Compound, Space group, System, Theory, Remark, Result
amorphous In-Zn-O with In:Zn = 1:5, -, "O atom (bonded to 1 In and 3 Zn; 3.51 Å from the defect) at interstitial H (charge -1; as a hydroxyl; nearest metals Zn at 2.5 Å, Zn at 2.6 Å, Zn at 2.6 Å, Zn at 2.7 Å and In at 2.7 Å)", HSE06 on r2SCAN geometries, "such values missed their lab check; a learned potential made the glass; it may ionize in a larger cell; metals trap two of the electrons, and in HSE06 such forms are almost never as stable as charge +1; includes a lasting rearrangement of the glass", ¹⁷O quadrupole coupling C_Q (eQV_zz/h) 1.81 MHz
"AlN(10-10), with one NH2 on each top Al and one H on each top N", -, "C atom (bonded to 3 H and Ga; C-Ga 2.00 Å; one of 2 alike) of intact adsorbed GaMe3, coverage 1.08 per nm²", r2SCAN ΔSCF on r2SCAN+rVV10 geometries, not checked against measurements, C 1s CLS (ref.: C bonded to 3 H and Ga in GaMe3 gas) -2.11 eV; ground-state (initial-state) contribution to the C 1s CLS relative to C bonded to 3 H and Ga in gas-phase GaMe3 -0.89 eV; final-state relaxation contribution to the C 1s BE shift with respect to the C atom bonded to 3 H and Ga in the gas-phase TMG molecule -1.22 eV
(110) surface of molybdenum with a 2×1 superstructure of oxygen in threefold hollows at half-monolayer coverage, -, "surface O atom (bonded to 3 Mo, and to Hf of the adsorbate; 0.3 Å above the adsorbate-free surface's top heavy atom) beside reacted Hf(MeCp)2Me(OMe) (split into C13H17HfO (on Mo and O) and CH3 (on Mo)), θ = 0.55 nm⁻²", PBEsol ΔSCF on r2SCAN+rVV10 geometries, "its lab check passed, but had no case like this; other products may be lower", "EB(O 1s) (EF = 0, calibrated to one experimental line) 531.04 eV"
rutile GeO2, "P4_2/mnm, #136", "Tc_Ge, total magnetic moment 3 μB for q = 0 and 2 μB for q = -1", HISS, such values missed their lab check, 0 K emission peak width (FWHM) for capture of a VBM hole by the -1 charge state 0.58 eV
interphase-boundary diffusion of N along coincidence-matched Cu(111)/Ta-terminated WC-prototype TaN(0001), -, "commensurate 4:3 interface supercell, rotated 30°, TaN strained -0.6%/-0.6%", RPBE, the same calculation in r2SCAN missed its lab check; an idealized interface, migration activation energy Em of the N interstitial along [-101] 0.72 eV; migration activation energy Em of the N interstitial along [1-21] 0.72 eV
amorphous Ga-Zn oxide (Ga:Zn = 2:1), -, "O atom (bonded to 3 Ga at 1.84 to 1.93 Å), defect-free, quenched sample 6", HSE06 on r2SCAN geometries, such values missed their lab check; a learned potential made the glass, ¹⁷O quadrupole coupling C_Q (eQV_zz/h) 5.77 MHz
cubic Y2O3, -, "Ge_Y-H_i associate, charge +2, C1 symmetry, further mode above the host's phonon bands: the 3rd highest of 3, largest on an O with 1 Ge, 3 Y and 4 O as neighbours", r²SCAN, -, mode frequency (harmonic) 636 cm⁻¹
amorphous In-Ga-Zn oxide (In:Ga:Zn = 1:1:4), -, "O atom (neighbours Ga at 1.90 Å (which has 4 O), Zn at 2.03 Å (4 O), Zn at 2.14 Å (4 O), In at 2.17 Å (4 O)), defect-free, quenched sample 6, 1 eV broadening, energy scale calibrated to ZnO's measured peak", r2SCAN with half a core hole, such values missed their lab check; a learned potential made the glass, O K-edge onset energy (σ = 0.25 Mb) 531.76 eV; absorption-weighted mean photon energy ⟨E⟩ at the O K edge from 528 to 548 eV 538.69 eV; O K-edge XANES peak energy (peak 1 of 4) 535.2 eV; hν at the 2nd of 4 O K-edge absorption maxima 537.5 eV; energy of the 3rd of 4 peaks in the O K-edge XAS spectrum 541.9 eV; photon energy of the 4th of 4 absorption maxima at the oxygen K edge 544.0 eV
3C-SiC, F-43m, "Ti on C's site, charge +2, Ti relaxed off the site, like an interstitial beside a vacancy", r2SCAN + T-matrix, not checked against measurements; the defect's scattering is probably a little low; a charged defect's resonance can depend on the cell's size, "first (lowest) phonon-scattering resonance frequency, from phase shifts, whether sharp or broad 5.6 THz"
"phosphosilicate glass (P/Si molar ratio 0.125, simulated as Si32P4O74)", -, "reaction P-O + H2S → P-SH + H-O of one molecule with one P-O bond, molecule still unreacted next to one typical bond of 1.55 Å, first shell of 4 O around the attacked P and 1 P + 1 Si around the departing O, whose bond angle is 152°", r2SCAN+rVV10, the glass is a bond-switching model, net Bader charge of the phosphorus atom under attack 3.79 e; Bader charge of the leaving oxygen -1.61 e; atoms-in-molecules (AIM) net charge of the molecule's sulfur -0.04 e; Bader charge on the transferred H atom 0.10 e
vacuum-separated Hf0.5Zr0.5O2 (011) slab containing 12 cation planes and constructed from the non-centrosymmetric orthorhombic structure (space group Pca2_1), -, "polar along c, Hf and Zr ordered in alternate layers, positive face with 3 adsorbed H2O minus 1 H⁺, negative face with 3 adsorbed H2O plus 1 H⁺, all per 37 Å²", LDA on r2SCAN+rVV10 geometries, not checked against measurements; the bare film is only metastable, change in total energy per cell when the adsorbate-free film takes up H2O (negative if stabilizing) -12.421 eV
amorphous InGaZnO4, -, "O atom (bonded to 4 Zn; 2.74 Å from the defect) at an O vacancy holding one H (charge -1; as H on metal; the missing O was bonded to 3 In and 1 Zn; nearest metals In at 2.1 Å, In at 2.1 Å, In at 2.4 Å, Zn at 2.4 Å and Zn at 3.0 Å)", HSE06 on r2SCAN geometries, "such values missed their lab check; a learned potential made the glass; it may ionize in a larger cell; metals trap two of the electrons, and in HSE06 such forms are almost never as stable as charge +1", ¹⁷O quadrupole coupling C_Q (eQV_zz/h) 3.70 MHz